ScGe2TaO8 (I-4m2), neutral interstitial hydrogen, 24-atom cell | HSE06 hybrid DFT | computed largest energy gap near the Fermi level: 4.178 eV | computed E_gap (HOMO-LUMO): 0.876 eV | total spin magnetic moment of the cell: 1 Bohr magnetons
TiTa2SiC4 (P3m1), (11-20)-oriented surface, 6.5 Å film | HSE06 hybrid DFT | computed band gap Eg: 0.00 eV
PbGaIO6 (P312), (11-20)-oriented surface, 5.2 Å film | r2SCAN meta-GGA | ionisation energy: 6.68 eV
NaCl-type GaN, calcium replacing gallium, 1 in 16 | HSE06 hybrid DFT (remark: doubtful) | total spin magnetic moment of the cell: 0.500 Bohr magnetons | largest on-site spin moment: 0.044 Bohr magnetons
Sc3Ir2Ni intermetallic (P4/mmm) | r²SCAN-L (remark: doubtful: it includes the strain energy of another functional's geometry) | formation energy: -0.90 eV per atom
Ti3Ge (Cmcm) | DFT (PBEsol) | Debye temperature derived from elastic moduli: 432.9 K
platinum palladium germanide (PtPd2Ge4) (R-3m), gold replacing platinum, 1 in 4 | rev-vdW-DF2 | density of states N(E) averaged over approximately EF ± 0.4 eV: 0.358 states/eV per atom
ZrFeNi2Pd2 intermetallic (Imm2) | DFT (PBEsol) | formation energy: -0.23 eV per atom